{"compound": "tetragonal Ti₃Fe₂In", "space_group": "P4/mmm, no. 123", "method": "DFT-r2SCAN", "permittivity at 633 nm (ε1)": 1.9, "permittivity at 633 nm (ε2)": 24}
{"compound": "tetragonal YPtCuSi₂", "space_group": "P4/nmm, no. 129", "method": "DFT-r2SCAN", "permittivity at 633 nm (ε1)": -0.59, "permittivity at 633 nm (ε2)": 12}
{"compound": "Sr2Pd15Bi2", "space_group": "R-3m", "method": "DFT-r2SCAN", "permittivity at 633 nm (ε1)": -6.5, "permittivity at 633 nm (ε2)": 21}
{"compound": "rhombohedral Pb₄ZrSb₃O₁₃", "space_group": "R3m, no. 160", "method": "DFT-r2SCAN", "permittivity at 633 nm (ε1)": 4.1, "permittivity at 633 nm (ε2)": 0.63}
{"compound": "hexagonal Sc₂Ni₃Ga", "space_group": "P6₃/mmc, no. 194", "method": "DFT-r2SCAN", "permittivity at 633 nm (ε1)": -9.0, "permittivity at 633 nm (ε2)": 26}
{"compound": "orthorhombic CaLa₄P₅", "space_group": "Immm, no. 71", "method": "r2SCAN+rVV10", "permittivity at 633 nm (ε1)": 4.9, "permittivity at 633 nm (ε2)": 5.8}
{"compound": "orthorhombic Zr₃TaNi₂", "space_group": "Fmm2, no. 42", "method": "DFT-r2SCAN", "permittivity at 633 nm (ε1)": -9.3, "permittivity at 633 nm (ε2)": 25}
{"compound": "orthorhombic CaPd₄As₂", "space_group": "Cmmm, no. 65", "method": "DFT-r2SCAN", "permittivity at 633 nm (ε1)": -2.5, "permittivity at 633 nm (ε2)": 14}
{"compound": "monoclinic Ca₄Cu₂Zn₃", "space_group": "C2/m, no. 12", "method": "DFT-r2SCAN", "permittivity at 633 nm (ε1)": -12, "permittivity at 633 nm (ε2)": 8.1}
{"compound": "rhombohedral CaScAu₄Zn₂", "space_group": "R-3m, no. 166", "method": "DFT-r2SCAN", "permittivity at 633 nm (ε1)": -8.2, "permittivity at 633 nm (ε2)": 9.7}
{"compound": "cubic TiCoNiGa", "space_group": "F-43m, no. 216", "method": "DFT-r2SCAN", "permittivity at 633 nm (ε1)": 15, "permittivity at 633 nm (ε2)": 33}
{"compound": "tetragonal Zr₂N", "space_group": "P4₂/mnm, no. 136", "method": "DFT-r2SCAN", "permittivity at 633 nm (ε1)": 2.6, "permittivity at 633 nm (ε2)": 14}